{"compound": "Ni3Al2As", "space_group": "R-3m, No. 166", "method": "SCAN", "remark": "doubtful: it includes the strain energy of another functional's geometry", "E_f [eV atom⁻¹]": -0.43}
{"compound": "MgHg3S2Te2", "space_group": "Amm2", "method": "WC", "remark": "doubtful: it includes the strain energy of another functional's geometry", "E_f [eV atom⁻¹]": -0.35}
{"compound": "Fr2KH3", "space_group": "I4/mmm", "method": "DFT (r2SCAN)", "E_f [eV atom⁻¹]": -0.20}
{"compound": "RuLa2Te", "space_group": "R-3m, No. 166", "method": "PET-OMat-S (machine-learned potential)", "E_f [eV atom⁻¹]": -0.77}
{"compound": "Sn4CGe3", "space_group": "P-4m2, No. 115", "method": "DFT-PBEsol", "E_f [eV atom⁻¹]": 0.37}
{"compound": "WTiHf", "space_group": "Imma, No. 74", "method": "DFT-PBEsol", "E_f [eV atom⁻¹]": -0.01}
{"compound": "SnZrS3Se", "space_group": "P3m1, No. 156", "method": "rVV10", "E_f [eV atom⁻¹]": -1.04}
{"compound": "AlIn3As3Sb", "space_group": "Pmm2, No. 25", "method": "DFT (LDA)", "E_f [eV atom⁻¹]": -0.22}
{"compound": "KTlO2", "space_group": "P63/mmc", "method": "DFT (LDA)", "E_f [eV atom⁻¹]": -1.27}
{"compound": "Mn3FeAu2C2", "space_group": "Pm", "method": "DFT (LDA)", "remark": "doubtful: it includes the strain energy of another functional's geometry", "E_f [eV atom⁻¹]": 0.05}
{"compound": "Ti2CuGe", "space_group": "P4/mmm", "method": "PET-OMat-S (machine-learned potential)", "E_f [eV atom⁻¹]": -0.37}
{"compound": "FePd7", "space_group": "Fm-3m, No. 225", "method": "MACE-MPA-0 (machine-learned potential)", "E_f [eV atom⁻¹]": -0.04}
{"compound": "Ir3Rh3V2", "space_group": "P-6m2, No. 187", "method": "PET-MAD-S 1.6 (machine-learned potential)", "E_f [eV atom⁻¹]": -0.51}
{"compound": "CdNaKTe2", "space_group": "I-4m2, No. 119", "method": "DFT-PBEsol", "E_f [eV atom⁻¹]": -0.73}
{"compound": "Sr2LaTaO6", "space_group": "R-3", "method": "MACE-MPA-0 (machine-learned potential)", "E_f [eV atom⁻¹]": -3.26}
{"compound": "SnOsVLi", "space_group": "F-43m, No. 216", "method": "DFT (r2SCAN)", "E_f [eV atom⁻¹]": -0.25}
{"compound": "Sr3Li2Mg2P4", "space_group": "P-3m1", "method": "DFT (LDA)", "E_f [eV atom⁻¹]": -1.04}
{"compound": "Ti3SeS5", "space_group": "R3", "method": "HSE06+D3(BJ)", "E_f [eV atom⁻¹]": -1.54}
{"compound": "AlMg3B8", "space_group": "P6/mmm, No. 191", "method": "r2SCAN+rVV10", "remark": "doubtful: it includes the strain energy of another functional's geometry", "E_f [eV atom⁻¹]": -0.19}
{"compound": "Cs2KInCl4", "space_group": "P2/m", "method": "PET-OMAD-S (machine-learned potential)", "E_f [eV atom⁻¹]": -1.68}
{"compound": "GaAlAgLiS4", "space_group": "I-4, No. 82", "method": "LAK", "E_f [eV atom⁻¹]": -1.12}
{"compound": "Sb3Te2", "space_group": "R-3m", "method": "WC", "remark": "doubtful: it relaxed to a cell whose proportions differ from the given one's by over 8%", "E_f [eV atom⁻¹]": -0.05}
{"compound": "WHfO4", "space_group": "Cmmm, No. 65", "method": "DFT (r2SCAN)", "E_f [eV atom⁻¹]": -2.68}
{"compound": "WMoTa2S8", "space_group": "P1, No. 1", "method": "r2SCAN+D3(BJ)", "E_f [eV atom⁻¹]": -1.15}
{"compound": "NbTiZr2N4", "space_group": "I4/mmm, No. 139", "method": "DFT-PBEsol", "E_f [eV atom⁻¹]": -1.70}
{"compound": "TeSe3O", "space_group": "P1", "method": "r2SCAN+D3(BJ)-ATM", "E_f [eV atom⁻¹]": -0.22}
{"compound": "CuRu", "space_group": "I41/amd, No. 141", "method": "DFT (r2SCAN)", "E_f [eV atom⁻¹]": 0.24}
{"compound": "Pd2Au2Zn", "space_group": "I4/mmm", "method": "DFT (r2SCAN)", "E_f [eV atom⁻¹]": -0.33}
{"compound": "Sn2Ba", "space_group": "Pnma, No. 62", "method": "AM05", "remark": "doubtful: it includes the strain energy of another functional's geometry", "E_f [eV atom⁻¹]": -0.58}
{"compound": "PtAu2Cu9", "space_group": "P-3m1", "method": "hybrid DFT (HSE06)", "E_f [eV atom⁻¹]": -0.12}
{"compound": "CuGe2As3", "space_group": "Cc, No. 9", "method": "r2SCAN+rVV10", "remark": "doubtful: it includes the strain energy of another functional's geometry", "E_f [eV atom⁻¹]": -0.06}
{"compound": "AuBa2P", "space_group": "Fm-3m, No. 225", "method": "r2SCAN+SOC", "E_f [eV atom⁻¹]": -1.04}